Q: What does B3LYP give for monoclinic ZnCdGa4O8 (C2/m)?
A: The calculated band gap E_g is 3.05 eV.

Q: What does r²SCAN+D3(BJ) give for monoclinic KRbAl2S4 (Pm) (remark: doubtful: it relaxed to a cell whose proportions differ from the given one's by over 8%)?
A: The static dielectric constant is 6.9.

Q: What does DFT-r2SCAN give for orthorhombic AuAgIn3Sn (Pmm2) (at 4.5 GPa)?
A: The minimum optical phonon frequency ω_min at the Γ point (imaginary modes negative) is 49.99 cm^-1.

Q: What does DFT-PBEsol give for stannite-type CuMn2InSe4 (I-42m)?
A: The total magnetic moment per atom is 0.00 μB/atom.

Q: What does DFT (LDA) give for chalcopyrite ZnGeN2?
A: The effective mass of electrons is 0.18 m₀.

Task: estimate the DFT-r2SCAN result for monoclinic LiCdAlTe3 (Cm).
Answer: effective mass of electrons 0.22 m₀

Q: What does r²SCAN+rVV10 give for tetragonal SnO2 (I4/m) (remark: doubtful: it includes the strain energy of another functional's geometry)?
A: The formation energy is -1.83 eV/atom.
Experimentally, SnO2 (rutile, P42/mnm) has a formation enthalpy of -138.8 kcal/mol.

Q: What does DFT-HSE06 give for Cu2AuIn (P4/mmm)?
A: The minimum optical phonon frequency ω_min at the Γ point (imaginary modes negative) is 59.18 cm^-1.